- YbAl2Ge2 in P-3m1, (10-10)-oriented surface, terminated by half a layer of Yb, with AlGe beneath: r2SCAN electron work function 2.85 eV
- Nb4Mo3Ru in Pmmm, (001)-oriented surface, NbMo-terminated, with NbMo and NbMo beneath: r2SCAN electron work function 4.50 eV
- Heusler LuPd2In in Fm-3m, (111) surface, ending in half a plane of In over Pd: r2SCAN electron work function 4.38 eV
- Ca3PdAg2 in P4/mmm, (101)-oriented surface, CaAg-terminated, with CaPd beneath: r2SCAN electron work function 3.04 eV
- HfTiCu2Si4 in P4mm, (001)-oriented surface, Si-terminated, with Ti beneath: r2SCAN electron work function 4.11 eV
- omega-phase FeCu2Al7, (001)-oriented surface, terminated by 4 Cu, with 4 Al beneath: r2SCAN electron work function 4.53 eV
- AgIn5Te8 in P-42m, (103)-oriented surface, terminated by half a layer of AgIn, with 2 Te beneath: r2SCAN+rVV10 electron work function 5.06 eV
- Sc2Ge3 in Immm, (101)-oriented surface, Sc-terminated, with 2 Ge beneath: r2SCAN electron work function 3.43 eV
- Ca2Ir2O7 in Fd-3m, (100) surface, ending in 3 O (out of 5 O) over O: r2SCAN electron work function 6.24 eV
- HfSn in P213, (111)-oriented surface, Sn-terminated, with 3 Hf beneath: r2SCAN electron work function 4.33 eV
- BaPtP in P213, (111)-oriented surface, Ba-terminated, with Pt beneath: r2SCAN electron work function 2.75 eV
- TmRh3C in Pm-3m, (111)-oriented surface, terminated by half a layer of C, with TmRh3 beneath: r2SCAN electron work function 4.65 eV